{"formula": "K4NaAlO4", "sg": "I-4, No. 82", "xc": "PBE", "density [g/cm³]": 2.43, "energy above competing phases [meV/atom]": 48, "cohesive energy [eV/atom]": 3.70}
{"formula": "Tl8Sm7InSe16", "sg": "P2/m, No. 10", "case": "non-spin-polarized", "xc": "r²SCAN+rVV10", "density [g/cm³]": 7.17}
{"formula": "SrSc2Sb", "sg": "Cmcm, No. 63", "xc": "r²SCAN+rVV10", "density [g/cm³]": 4.30, "energy above competing phases [meV/atom]": 18, "cohesive energy [eV/atom]": 4.04, "states at Fermi level [per eV per atom]": 0.38}
{"formula": "SrCa2Sb2", "sg": "P-3m1, No. 164", "xc": "r2SCAN", "density [g/cm³]": 3.74, "energy above competing phases [meV/atom]": -24, "cohesive energy [eV/atom]": 3.47}
{"formula": "half-Heusler LaPtBi", "sg": "F-43m, No. 216", "xc": "r²SCAN+rVV10", "density [g/cm³]": 10.96, "energy above competing phases [meV/atom]": -56, "cohesive energy [eV/atom]": 5.45, "states at Fermi level [per eV per atom]": 0.00}
{"formula": "Rb2NaVO4", "sg": "P2_1/m, No. 11", "xc": "r2SCAN", "density [g/cm³]": 3.65, "energy above competing phases [meV/atom]": -26, "cohesive energy [eV/atom]": 4.70}
{"formula": "BiRhTe", "sg": "Pc, No. 7", "xc": "r²SCAN+rVV10", "density [g/cm³]": 10.04, "energy above competing phases [meV/atom]": 74, "cohesive energy [eV/atom]": 3.99, "states at Fermi level [per eV per atom]": 0.36, "expt.": "BiRhTe (pyrite type): density = 10.61 g/cm³ (298 K, X-ray density)"}
{"formula": "CuBe2O2F", "sg": "Cmc2_1, No. 36", "xc": "r2SCAN", "density [g/cm³]": 4.33, "energy above competing phases [meV/atom]": 195, "cohesive energy [eV/atom]": 5.31}
{"formula": "Ru2CuAl3", "sg": "P4/mmm, No. 123", "xc": "LDA", "density [g/cm³]": 7.51, "states at Fermi level [per eV per atom]": 0.32}
{"formula": "Cs3ZnCl5", "sg": "I4/mcm, No. 140", "xc": "r²SCAN+rVV10", "density [g/cm³]": 3.58, "energy above competing phases [meV/atom]": -2, "cohesive energy [eV/atom]": 3.29}
{"formula": "BaPoO3", "sg": "R-3", "xc": "r2SCAN", "density [g/cm³]": 6.70, "cohesive energy [eV/atom]": 4.47}
{"formula": "Ta2Pd", "sg": "P4/nmm, No. 129", "xc": "r2SCAN", "density [g/cm³]": 15.33, "energy above competing phases [meV/atom]": -18, "cohesive energy [eV/atom]": 6.94, "states at Fermi level [per eV per atom]": 0.80}
{"formula": "Ru2VSi", "sg": "Fm-3m, No. 225", "xc": "PBE", "density [g/cm³]": 8.94, "energy above competing phases [meV/atom]": -111, "cohesive energy [eV/atom]": 6.42, "states at Fermi level [per eV per atom]": 0.59}
{"formula": "Cs2CaF4", "sg": "I4/mmm, No. 139", "xc": "r2SCAN", "density [g/cm³]": 4.23, "energy above competing phases [meV/atom]": -2, "cohesive energy [eV/atom]": 4.49}
{"formula": "ScIrSn", "sg": "P-62m, No. 189", "xc": "r2SCAN", "density [g/cm³]": 10.48, "energy above competing phases [meV/atom]": -35, "cohesive energy [eV/atom]": 5.63, "states at Fermi level [per eV per atom]": 0.44}
{"formula": "YMgGeI", "sg": "P3m1, No. 156", "xc": "r2SCAN", "density [g/cm³]": 4.09, "cohesive energy [eV/atom]": 3.53}
{"formula": "beta-TaON", "xc": "r²SCAN+rVV10", "density [g/cm³]": 11.02, "energy above competing phases [meV/atom]": -81, "cohesive energy [eV/atom]": 7.57}
{"formula": "tetragonal LaPt2Ge2", "xc": "r2SCAN", "density [g/cm³]": 11.50, "energy above competing phases [meV/atom]": 12, "cohesive energy [eV/atom]": 5.64, "states at Fermi level [per eV per atom]": 0.53}
{"formula": "BeNH", "sg": "P4/nmm, No. 129", "xc": "r²SCAN+rVV10", "density [g/cm³]": 1.88, "cohesive energy [eV/atom]": 4.57}
{"formula": "RbPa2As3", "sg": "P-3m1, No. 164", "xc": "PBE", "density [g/cm³]": 7.38, "energy above competing phases [meV/atom]": 9, "cohesive energy [eV/atom]": 4.79, "states at Fermi level [per eV per atom]": 1.09}
{"formula": "clinopyroxene CaMgSi2O6", "xc": "r2SCAN", "density [g/cm³]": 3.27, "energy above competing phases [meV/atom]": -16, "cohesive energy [eV/atom]": 6.21, "expt.": "density = 3.29 g/cm³ (diopside, typical natural mineral)"}
{"formula": "Rb3YV2O8", "sg": "P-3m1, No. 164", "xc": "r2SCAN", "density [g/cm³]": 3.91, "energy above competing phases [meV/atom]": -32, "cohesive energy [eV/atom]": 5.54}
{"formula": "LaTcSi", "sg": "P4/nmm", "xc": "r2SCAN", "density [g/cm³]": 6.68, "cohesive energy [eV/atom]": 5.58, "states at Fermi level [per eV per atom]": 0.536}
{"formula": "ZnCN2", "sg": "I-42d, No. 122", "xc": "r2SCAN", "density [g/cm³]": 3.35, "energy above competing phases [meV/atom]": -131, "cohesive energy [eV/atom]": 4.81}